DFT results

DFT (PBE) gives a (110)-oriented cubic Mg₂Pb surface in Fm3̄m (19.6 Å film) a mean distance to the nearest neighbour of 2.971 Å, a distance between the film's outermost nuclei of 17.64 Å and a shortest distance between two atoms of 2.919 Å. DFT (PBEsol) predicts that a (100)-oriented orthorhombic ZnSiN₂ surface (13.1 Å film) has a mean distance to the nearest neighbour of 1.775 Å, a distance between the film's outermost nuclei of 11.61 Å and a shortest distance between two atoms of 1.645 Å. DFT (PBEsol) gives a (100)-oriented orthorhombic TaW₂ surface in Fmmm (8.0 Å film) (remark: doubtful: the cells may differ in a second way, such as a distortion that only some of them made, so their differences needn't come from the stated change) a mean distance to the nearest neighbour of 2.589 Å, a distance between the film's outermost nuclei of 6.271 Å and a shortest distance between two atoms of 2.473 Å. r2SCAN meta-GGA gives a (112̄0)-oriented trigonal GaAl₂Sb₃ surface in P3m1 (8.7 Å film) a mean distance to the nearest neighbour of 2.654 Å, a distance between the film's outermost nuclei of 7.139 Å and a shortest distance between two atoms of 2.634 Å. DFT (PBEsol) predicts that a (110)-oriented tetragonal IrCoAl₂ surface in P4/mmm (8.3 Å film) has a mean distance to the nearest neighbour of 2.459 Å, a distance between the film's outermost nuclei of 6.390 Å and a shortest distance between two atoms of 2.376 Å. DFT (PBEsol) gives a (112̄0)-oriented trigonal ordered ZnS₀.₅Se₀.₅ surface in P3m1 (3.9 Å film) a mean distance to the nearest neighbour of 2.274 Å, a distance between the film's outermost nuclei of 2.479 Å and a shortest distance between two atoms of 2.239 Å. DFT (PBEsol) gives the (11-20) surface of Ga3AsSb2 in P3m1 (8.5 Å film) a mean distance to the nearest neighbour of 2.540 Å, a distance between the film's outermost nuclei of 7.157 Å and a shortest distance between two atoms of 2.428 Å. DFT (PBEsol) gives a (100)-oriented monoclinic ordered Hf₀.₈Ti₀.₂C surface in C2/m (18.6 Å film) a mean distance to the nearest neighbour of 2.198 Å, a distance between the film's outermost nuclei of 17.39 Å and a shortest distance between two atoms of 1.985 Å.